Calculated properties

HSE06 ΔSCF on r2SCAN+rVV10 geometries gives a C atom (bonded to O and Mo, and to O and 2 Cu of the surface) of intact adsorbed Mo(CO)6 on clean Cu2O(111) (coverage 0.81 × 10¹⁴ cm⁻²) (remark: not checked against measurements; another termination may be more stable; the surface is metastable, as it has a lower form; partly dissociated, with a bond stretched by over 18%; includes a rearrangement of the slab; a bond of the surface opens; less sure, as electrons probably drifted into a level that the hole pulls down) a core-level C 1s binding-energy shift (relative to C bonded to O and Mo in gaseous hexacarbonylmolybdenum) of -0.94 eV.
DD-PBE0 on HSE06 geometries predicts that Au on a lattice site neighboring an interstitial Fe atom (Au_{Si}–Fe_{i}) in elemental silicon-I (charge 0, spin 3/2, about Cs symmetry, nucleus: Au with 4 Si at 2.33 to 2.47 Å and 1 Fe at 2.56 Å, part of the defect, 2.56 Å from the atom with the most spin) (remark: transition-metal guests' couplings missed their lab check) has an isotropic ¹⁹⁷Au hyperfine coupling a of 9.79 MHz and an axial ¹⁹⁷Au hyperfine coupling b (A∥ = a + 2b) of 2.03 MHz.
LAK on r2SCAN geometries predicts that an O atom (bonded to 4 Zn at 1.93 to 2.03 Å) in indium zinc oxide (amorphous, 1 In per 2 Zn) (pristine structure from quench run 6) (remark: such values missed their lab check; a learned potential made the glass; the sign means little, as η is near 1) has a quadrupole coupling C_Q of ¹⁷O of 1.71 MHz.
r2SCAN ΔSCF on r2SCAN+rVV10 geometries predicts that an N atom (in C2H6N; bonded to 2 C, and to Si of the surface) of reacted Zr(NMe2)4 (split into C6H18FN3Zr (with F from the slab, on O and Si) and C2H6N (on Si)) on α-cristobalite SiO2(101) surface with 4.9 F atoms per nm² (coverage 0.61 × 10¹⁴ cm⁻²) (remark: not checked against measurements; other products may be lower) has a core-level N 1s binding-energy shift (relative to N bonded to 2 C and Zr in gaseous Zr(NMe2)4) of 2.32 eV, an initial-state part of the N 1s shift (relative to N bonded to 2 C and Zr in gaseous Zr(NMe2)4) of 2.50 eV and a final-state (screening) part of the N 1s shift (relative to N bonded to 2 C and Zr in gaseous Zr(NMe2)4) of -0.18 eV.
PBEsol on HSE06 geometries predicts that Nb on the Zr site neighboring an O interstitial (Nb_{Zr}–O_{i}) in monoclinic zirconium(IV) oxide [P2_1/c] (charge -2, spin 1/2, about C1 symmetry, nucleus: O with 2 Zr at 2.05 to 2.08 Å and 1 Nb at 2.14 Å, 2.14 Å from the atom with the most spin) has an isotropic ¹⁷O hyperfine coupling a of 1.04 MHz, an axial ¹⁷O hyperfine coupling b (A∥ = a + 2b) of -2.14 MHz, a quadrupole coupling eQVzz/h of ¹⁷O of 2.26 MHz and a net spin on the atom (in its Voronoi cell) of 0.017 electrons.
r2SCAN meta-GGA gives Cd on the N site (CdN) in molybdenum mononitride [Pnma] (remark: not checked against measurements; the perfect host can distort, which makes this less sure) a solution energy (against bulk Cd and N2) of 9.11 eV.
RPBE on r2SCAN geometries gives the Te recoil in diantimony tritelluride (tetradymite structure, recoiling atom with 6 Sb bonds, 140-atom supercell, 0 K, at the r2SCAN+rVV10 lattice, about 3° off the direction of one bond, heading into that neighbour, 3° from the nearest bond, 132° from the c axis, trajectory line 0.2 Å from the Sb atom 3.2 Å ahead, single trajectory, PKA energy 9.09 eV) (remark: not checked against measurements) a potential energy over the perfect crystal's (at the trajectory's highest frame) of 6.40 eV.
r2SCAN+rVV10//rev-vdW-DF2 gives the reaction HCOOH* → CHOH* + O* on Ir(111) precovered with 1.9 (Cp) per nm² (1.61 nm² cell) (remark: the same calculation in rev-vdW-DF2 missed its lab check on clean surfaces' barriers; the layer has a lower arrangement that the search missed) an activation barrier from the adsorbed reactant of 0.79 eV and a reverse activation barrier from the separately adsorbed products of 0.69 eV.
optB88-vdW//rev-vdW-DF2 predicts that the reaction Ta(CH3C(CH2)(CH3)N)(N(CH3)2)3* → Ta(N(CH3)2)3* + CH3C(CH2)(CH3)N* on N-terminated ε-TaN(10-11) (remark: the same calculation in rev-vdW-DF2 missed its lab check) has an activation barrier from the adsorbed reactant of 1.58 eV.
PBEsol on r2SCAN+rVV10 geometries gives a wurtzite Al0.67Sc0.33N(0001) film sandwiched between Ti-terminated TiN(111) electrodes under short-circuit conditions (8 cation planes thick, ordered alloy with zigzag chains of the rarer cation, rock-salt TiN strained to fit the film, abrupt single-domain model, with Hf in place of all the outermost cations at its top interface, at the bottom electrode) (remark: the same calculation in r2SCAN+rVV10 missed its lab check; the electrode is strained by up to 5.6%; includes any change in the interface's bonding) a change in the electron barrier on polarization switching (pointing away from the electrode minus toward it) of -1.19 eV.
optB88-vdW on rev-vdW-DF2 geometries gives an ordered monolayer of the sulfonic acid C6H6O3S (R-SO3H → RSO3* + ½ H2, R = phenyl) on bare Co(0001) (3.17 molecules per nm², 1 per cell) (remark: not checked against measurements; uncertain by about 0.2 μB) a change in the ferromagnetic slab's spin moment on coating of 0.1 μB per molecule.
LAK ΔSCF on r2SCAN geometries gives an O atom (neighbours Ga at 1.88 Å (which has 3 O), In at 2.20 Å (6 O), In at 2.20 Å (5 O), In at 2.26 Å (6 O); 3.41 Å from the defect) at an O vacancy holding one H (charge -1; as H on metal; the missing O was bonded to 3 In and 1 Ga; nearest metals Ga at 1.7 Å, In at 1.9 Å, In at 2.4 Å, In at 2.5 Å and In at 3.6 Å) in indium gallium oxide (amorphous, 3 In per 1 Ga) (remark: not checked against measurements; a learned potential made the glass; it may ionize in a larger cell; metals trap two of the electrons, and in HSE06 such forms are almost never as stable as charge +1; without the cell's charged background, about 0.2 eV higher per unit of positive charge) a core-level O 1s binding-energy shift (relative to its element's mean in the defect-free film) of -0.01 eV.